DFT results

Crystal	Symmetry	Case	Method	Remark	Result
the aqueous cleavage of the In-O bond of In(OH)2(H2O)-OGa(OH)2(H2O) (a cluster model of an oxide of In, Ga, Zn or Sn, such as IGZO or ITO) by F⁻	-	3 further explicit waters, etchant at 1 mol/L, a path on which the metal first binds the new group	r2SCAN-D4/SMD//B3LYP-D4	this method missed its lab check; includes the metal's uptake of water; the metal may hold too few waters; forms with a further bridge, which can be much lower, were left out	Gibbs free energy of association of the separated reactants into the reactant complex at 25 °C -45.8 kJ mol⁻¹; ΔG_TS1 relative to the sum of the isolated reactants (In–F bond making, T = 25 °C) -19.4 kJ mol⁻¹; relative free energy of the product complex (PC) at 25 °C, with the sum of the isolated reactants set to zero -38.4 kJ mol⁻¹
Si dangling bond bonded to two O atoms and one Si atom near the interface between SiO2 and Si(110)	-	1.4 Å into the amorphous SiO2 from interface 1, total charge 0, reaction: Si• + HF → Si-F + H	r2SCAN+rVV10	one path at one site in one model; not checked against measurements	ΔE of reaction, isolated reactants to isolated products -0.77 eV
C	Fd-3m	Sn on C's site next to interstitial C, charge +1, Cs symmetry, local vibrational mode: the highest of 4 found about its light atoms	r²SCAN	the defect has a further local mode, which wasn't calculated	change in harmonic wavenumber when the defect's carbon-12 atom is replaced by carbon-13 -46.1 1/cm
GaN	-	nearest-neighbor Ge_Ga–V_N pair, M_tot = 1 μ_B at q = +1, M_tot = 0 μ_B at q = 0	r²SCAN	such values missed their lab check	Franck–Condon relaxation energy in charge state +1 after a vertical transition from charge state 0 0.56 eV; electron–phonon coupling strength (Huang–Rhys factor) in charge state +1, from the geometry of charge state 0 16; effective vibrational energy ħΩ of the charge +1 state along the +1/0 configuration coordinate 28 meV; Franck–Condon relaxation energy in charge state 0 after a vertical transition from charge state +1 0.56 eV; electron–phonon coupling strength (Huang–Rhys factor) in charge state 0, from the geometry of charge state +1 16; effective vibrational energy ħΩ of the charge 0 state along the +1/0 configuration coordinate 29 meV
a-InGaZnO4 terminated by OH at an areal density of 6.9 nm⁻²	-	band of the O-H stretch of weakly hydrogen-bonded OH bonded to Ga (one mode per cell) at the reacting site before the step O-GaMe2* + H2O → O-GaMe(OH)* + CH4 (earlier: GaMe3 binds at O-H and loses Me as CH4), 1.2 nm² surface cell	r2SCAN+rVV10	not checked against measurements; one small patch, and a learned potential made the glass	infrared intensity per cell for polarization perpendicular to the surface 1.4 km/mol
N_O defect in a-Ga-Zn-O (Ga/Zn = 1/1)	-	-	HSE	a learned potential made the glass; not checked against measurements, and a related check on crystals missed; a single hole may be bound too weakly	std. dev. over sites of the effective correlation energy U 0.37 eV
zinc blende Zn0.67Mg0.33O doped with 16.7% Sr on the cation sites	-	σ = 0, single SQS configuration, Zn24Mg16Sr8O48	r2SCAN+rVV10	not checked against measurements	a lattice parameter 4.680 Å
Mo2C	Pbcn	vacancy-mediated migration of Sn, on the Mo site, paired with a V_Mo, axes a < c < b	optB86b-vdW on r2SCAN geometries	not checked against measurements; activation energies built on it missed their lab check	migration barrier in all three dimensions 3.95 eV; energy of the highest solute–vacancy exchange transition state above the lowest-energy solute–vacancy pair 2.33 eV